We ran transition-state theory on rev-vdW-DF2//r2SCAN+rVV10 (no better than guessing on published processes) on the initial uptake of tetrakis(dimethylamido)hafnium after the inhibitor acetic acid (100 Pa; a full layer wherever it stays) on clean W(110) vs. β-Si₃N₄(0001) bearing 6.0 OH/nm² and 6.0 NH/nm² (p_precursor = 10 Pa) (remark: this method missed its lab check on sticking probabilities; first steps on ideal surfaces, not a film's selectivity; the slab has a lower form; this approach missed its lab check on selectivity; uptake on W(110) is rough) and found that its log10 of the uptake rate on W(110) over that on hydroxylated Si₃N₄ at 150 °C is -38.7, its log10 of the uptake rate on W(110) over that on hydroxylated Si₃N₄ at 250 °C is -33.3 and its log10 of the uptake rate on W(110) over that on hydroxylated Si₃N₄ at 350 °C is -29.3.